With r²SCAN, we obtain for cleavage through a sheet of Ge on Cu sites in the (111) plane of Cu (Fm-3m) (4.52 Ge per nm² or 1 per 4 primitive cells of the plane, neutral cell, cut between atomic planes 2.06 Å apart, with Ge on the relaxed surface after cleaving) a Bader charge of Ge of -0.06 e, a shortest Ge-Cu distance of 2.534 Å and a height of Ge above the outermost host atom of 0.19 Å.

With r2SCAN-D4//ωB97X-D3(BJ), we obtain for the gas-phase dissociative ionization e⁻ + CHFBr2 → CHFBr + Br⁺ + 2 e⁻ a thermochemical threshold energy at 0 K of 14.47 eV.

Calculations on dissociative electron ionisation of an isolated Mo(CO)₅(PF₃) molecule into Mo(CO)₅⁺, neutral PF₃ and 2 outgoing electrons with r2SCAN-D4//ωB97X-D3(BJ) (remark: not checked against measurements) yield a thermochemical threshold energy at 0 K of 10.08 eV.

Calculations on the reaction [C5H7O2]* + HfCp2Cl2 → Cl* + [C5H7O2]Hf(C5H5)2Cl* (HfCp2Cl2 = dichlorobis(cyclopentadienyl)hafnium) at a full inhibitor layer of acetylacetone (enol) (bound by Hacac + OH* → C5H7O2* + H2O; 3.3 per nm²) on amorphous HfO₂ with 6.7 OH/nm² (1.19 nm² cell) with rev-vdW-DF2//r2SCAN+rVV10 (remark: not checked against measurements; one patch of a glass that a learned potential made) yield a reaction energy (from the separated reactants to the adsorbed products) of 0.13 eV.

Calculations on the reaction MoCl5 → MoCl4* + Cl* at a full inhibitor layer of trimethoxy(propyl)silane (bound by Si(nPr)(OMe)3 → SiC6H15O3* + ½ H2; 1.9 per nm²) on clean ruthenium (0001) surface (1.57 nm² cell, gas at 10 Pa) with transition-state theory on rev-vdW-DF2//r2SCAN+rVV10 (remark: not checked against measurements; an unconfirmed saddle; its electronic state is in doubt; the inhibitors move aside, over an unknown barrier; the product can fall back, so it assumes a further step that takes 1 s; with estimated vibrations) yield a log10 of the net rate per site in s⁻¹, ignoring competing reactions (250 °C) of 0.0, a log10 of the net rate per site in s⁻¹, ignoring competing reactions (400 °C) of 0.1 and a log10 of the net rate per site in s⁻¹, ignoring competing reactions (550 °C) of 0.2.

With RPBE//PBE0-D3(BJ), we obtain for the gas-phase reaction cyclo[C(CH2CH3)(SiH3)CHCHCHCH] → cyclo[CH(CH2CH3)CHCHCHCH] + SiH2 (remark: not checked against measurements) a reaction enthalpy at 298 K of 213.7 kJ/mol.

Calculations on the Sn_{Si} defect in tetragonal hafnium silicate (I4₁/amd) with DD-RSH-CAM (remark: this charge state isn't settled) yield a distance from the Sn atom to its nearest neighbour, O (charge -2) of 2.03 Å and a displacement of the Sn atom from the lattice site (charge -2) of 0.59 Å.

Calculations on Zr on Si's site next to interstitial O in α-quartz SiO2 (P3221) (charge +2, spin 1, about C1 symmetry, nucleus: O with 2 Si at 1.62 Å, 2.85 Å from the atom with the most spin) with HSE06 yield a net p spin on the atom (in its PAW sphere) of 0.008 electrons.

Calculations on Al(CH₃)₂Cl + Si₂H₆ → Al(SiH₃)(CH₃)Cl + SiH₃CH₃ (silylation, gas phase) with transition-state theory with Eckart tunneling on PW6B95-D3(BJ)//ωB97X-D3(BJ) (remark: not checked against measurements) yield a log10 of the rate constant in cm³ molecule⁻¹ s⁻¹ (100 °C, high-pressure limit) of -33.3, a log10 of the rate constant in cm³ molecule⁻¹ s⁻¹ (200 °C, high-pressure limit) of -29.5, a log10 of the rate constant in cm³ molecule⁻¹ s⁻¹ (300 °C, high-pressure limit) of -26.9 and a log10 of the rate constant in cm³ molecule⁻¹ s⁻¹ (400 °C, high-pressure limit) of -25.1.

With PBE0-D3(BJ), we obtain for the gas-phase reaction Ti(C5Me5)H(OMe)2 → Ti(C5Me5)(OMe) + MeOH a magnitude of the transition state's imaginary frequency of 1165 cm-1, a Ti-H distance in the transition state (breaking bond) of 1.866 Å, a Ti-O distance in the transition state (breaking bond) of 1.970 Å and a O-H distance in the transition state (forming bond) of 1.181 Å.

Calculations on [Pb(NO₃)₂(H₂O)₂] in aqueous solution (square pyramidal, singlet, ligand bound by 3 O; ligand, in any protonation state: nitrate) with ωB97M-V/SMD//B3LYP-D4 with 12 explicit outer waters yield a total intrinsic atomic orbital charge on the outer waters of 0.11 e.

With rev-vdW-DF2, we obtain for the reaction CH2C* → CHC* + H* on Al-terminated Al3Ti(110) a C-H distance in the transition state (breaking bond) of 1.82 Å, a magnitude of the transition state's imaginary frequency (rigid slab) of 772 cm-1, a net Bader charge on the adsorbate in the transition state of -2.75 e and a zero-point correction to the forward barrier of -0.18 eV.

With r2SCAN+rVV10 on rescaled PBEsol geometries, we obtain for the (3 -1 1)-oriented surface of cubic ruthenium aluminide (Pm-3m) (unreconstructed, vicinal to Al-ended (100), second lowest-energy edge termination in PBEsol at midway chemical potentials, whose least coordinated atom is Al with 4 neighbours, with 1 more Al atom per period than the crystal and its terraces would have) (remark: not checked against measurements) a surface energy (chemical potentials midway between the pure elements' limits) of 2.5 J/m2.

With r2SCAN+rVV10, we obtain for a free-standing (010) film of 4 cation layers cut from monoclinic (P21/c) ZrO2 (bare) (remark: not checked against measurements; the film left that phase as it relaxed, and what it became depends on the search) a spacing between cation layers 1 and 2 (counted from the surface, mean of both faces) of 2.417 Å and a spacing between cation layers 2 and 3 (counted from the surface, mean of both faces) of 2.758 Å.

With LAK on r2SCAN geometries, we obtain for the O atom (of those within 4 Å) whose 1s level changes most at an O vacancy holding one H (charge -1; with two electrons trapped on metals) in amorphous In-Ga-Zn-O (In:Ga:Zn = 1:1:4) (remark: such values missed their lab check; a learned potential made the glass; most sites may ionize in a larger cell; some sites include a lasting rearrangement of the glass; most sites are probably less stable than at charge +1) a size of the quadrupole coupling C_Q of ¹⁷O (mean over 12 sites) of 2.89 MHz, a size of the quadrupole coupling C_Q of ¹⁷O (lowest of 12 sites) of 1.06 MHz, a size of the quadrupole coupling C_Q of ¹⁷O (highest of 12 sites) of 4.73 MHz and a scatter (1σ) of the size of the quadrupole coupling C_Q of ¹⁷O (over 12 sites) of 1.00 MHz.

With r²SCAN, we obtain for an O atom (bonded to 4 Ga; 3.00 Å from the defect) at an O vacancy holding two H (charge 0; as two H on metals; the missing O was bonded to 3 Ga; nearest metals Ga at 1.7 Å, Ga at 1.9 Å, Ga at 2.1 Å, Ga at 2.9 Å and Ga at 3.2 Å) in a-Ga₂O₃ (remark: not checked against measurements; a learned potential made the glass; with the core hole its sign may differ) an initial-state O 1s binding-energy shift (relative to its element's mean in the defect-free film) of 0.30 eV and an initial-state O 1s binding-energy shift (relative to the same atom without the defect) of 0.01 eV.

With LAK on r2SCAN geometries, we obtain for an O atom (bonded to 1 In, 1 Ga and 2 Zn; to 2 In and 2 Zn without the defect; 2.79 Å from the defect) at an O vacancy (charge +2; the missing O was bonded to 1 In and 2 Zn; nearest metals Zn at 2.2 Å, Zn at 2.3 Å, In at 2.4 Å, Zn at 3.1 Å and In at 3.1 Å) in amorphous In-Ga-Zn-O (In:Ga:Zn = 2:1:3) (remark: such values missed their lab check; a learned potential made the glass) a quadrupole coupling C_Q of ¹⁷O of -2.56 MHz.

Calculations on O vacancy with added S near the amorphous HfO₂/amorphous InGaZn₄O₇ interface (0.6 Å into the amorphous InGaZn4O7 from interface 1) with HSE06 (remark: one site in one model) yield a net spin moment (charge state 0) of 0.00 μB, a length of the S atom's shortest bond, to Ga (charge state 0) of 2.233 Å and an intrinsic atomic orbital (IAO) charge of the S atom (charge state 0) of -0.67 e.

Calculations on MoBr2 adsorbed on Mo/N-terminated β-Mo2N(001) with rev-vdW-DF2 (remark: this method missed its lab check) yield a formation energy (against Mo(s), HBr(g) and H2(g)) of -2.83 eV.

Calculations on a freestanding (110) thin film (t = 0.49 nm) of cubic cobalt (Fm-3m) (4 atomic layers) with RPBE on rescaled PBEsol geometries (remark: not checked against measurements) yield an excess energy over the bulk crystal (0 K) of 0.600 eV/atom and an excess energy per nominal surface area (0 K) of 2.16 J/m².

Calculations on Ag grown pseudomorphically on Al(100) with GGA-PBEsol (remark: the same calculation in r2SCAN+rVV10 missed its lab check on wetting) yield an energy per atom to add monolayer 1 from the unstrained bulk metal (negative if it wets) of -0.13 eV, an energy per atom to add monolayer 2 from the unstrained bulk metal of 0.07 eV, an energy per atom to add monolayer 3 from the unstrained bulk metal of -0.04 eV, a change in surface energy from the first monolayer, against the bulk metal of -0.27 J/m², a binding energy per atom of the first monolayer against free atoms (positive if bound) of 3.22 eV and an energy per atom to bury the first monolayer under the substrate's top layer of 0.08 eV.

Calculations on an intermediate of the gas-phase ligand exchange MoO2Br2 + Al(N(CH3)2)3 → MoO2(N(CH3)2)Br + Al(N(CH3)2)2Br (singlet, with both the old and the new bonds) with PW6B95-D3(BJ)//ωB97X-D3(BJ) (remark: not checked against measurements) yield an enthalpy at 298 K relative to the separated reactants of -127.2 kJ/mol.

With scalar-relativistic r2SCAN, we obtain for an isolated neutral Ir–Au atom pair (lowest electronic state found, spin-unrestricted) a net number of unpaired spins (0.45 Å apart) of 2, a net number of unpaired spins (0.5 Å apart) of 0.00, a net number of unpaired spins (0.8 Å apart) of 2, a net number of unpaired spins (0.9 Å apart) of 2, a net number of unpaired spins (1 Å apart) of 2 and a net number of unpaired spins (1.1 Å apart) of 2.

Calculations on Ti/1H-MoS₂ free-standing monolayer with two adjacent top-face S monovacancies (one Ti atom) with HSE06+rVV10 on r2SCAN+rVV10 geometries (remark: not checked against measurements; from below, a trap on the path costs more to leave) yield a barrier to pass through the sheet from where it lands (from above) of 3.07 eV and a barrier to pass through the sheet from where it lands (from below) of 1.61 eV.

Calculations on the aqueous cleavage of the Ge-Ge bond of GeHF2-GeH3 (a cluster model of germanium) by HF (3 further explicit waters, etchant at 1 mol/L, associative path) with ωB97M-V/C-PCM//B3LYP-D4 (remark: this method missed its lab check; the vibrations don't confirm a saddle) yield a Gibbs energy of the second transition state relative to the separated reactants (Ge-Ge breaks, 25 °C) of 167.8 kJ/mol.

Calculations on Mo adatom on a free-standing 1T-HfSe₂ monolayer with a nearest-neighbour Se divacancy across the layer, one vacancy in the top and one in the bottom face (at the transition state for passing through) with r2SCAN+rVV10 yield a distance from the sheet's mid-plane of 0.90 Å, a Bader charge of Mo of -0.33 e, a shortest Mo-Se distance of 2.59 Å, a shortest Mo-Hf distance of 2.59 Å and a deformation energy of the sheet of 1.20 eV.

With RPBE//rev-vdW-DF2, we obtain for the reaction SiH₂OH* → SiH₂* + OH* on Ru/Si-terminated CsCl-type RuSi(110) (remark: not checked against measurements) a reaction energy (each species adsorbed separately) of 0.89 eV.

With r2SCAN+rVV10, we obtain for Mo adatom on a free-standing 1T-PtS₂ monolayer with a nearest-neighbour S divacancy across the layer, one vacancy in the top and one in the bottom face (at the transition state for passing through) a deformation energy of the sheet of 3.72 eV.

Calculations on Ge substituted for one Ta atom 0.6 Å beneath the N-terminated (10-11) surface of ε-TaN (Ge relaxes off the site) with rev-vdW-DF2 (remark: this method missed its lab check on pure metals; reference state: metastable, as a structure with a displaced host atom lies lower) yield a segregation energy (from the like site 3.7 Å deep, negative if this site is favored) of -3.99 eV.

With ωB97M-V without VV10//ωB97X-D3(BJ), we obtain for gaseous YBr3 (name: yttrium tribromide) (remark: not checked against measurements) a mean static electronic polarizability of 15.4 Å³.

With r²SCAN, we obtain for interstitial Hf in amorphous Ta₂N (relaxed from the largest voids, mean over sites) (remark: a learned potential made the glass) a Bader charge of Hf (at rest) of 1.43 e, a Bader volume of Hf (at rest) of 13.5 Å³, a magnetic moment of Hf (at rest) of 0.0 μB and a distance from Hf to its nearest atom (at rest) of 2.18 Å.

Calculations on an O atom (neighbours Ga at 1.89 Å (which has 4 O), Ga at 1.94 Å (4 O), In at 2.18 Å (5 O), Zn at 2.28 Å (4 O); 2.11 Å from the defect) at an O vacancy (charge +1; the missing O was bonded to 1 In, 1 Ga and 1 Zn; nearest metals Zn at 1.7 Å, Ga at 1.9 Å, In at 2.6 Å, Ga at 3.0 Å and Ga at 3.0 Å) in amorphous In-Ga-Zn-O (In:Ga:Zn = 1:3:2) with HSE06 on r2SCAN geometries (remark: a learned potential made the glass; this form is never the stable one in HSE06) yield a net s spin on the atom (in its PAW sphere) of 0.008 electrons and a net p spin on the atom (in its PAW sphere) of 0.036 electrons.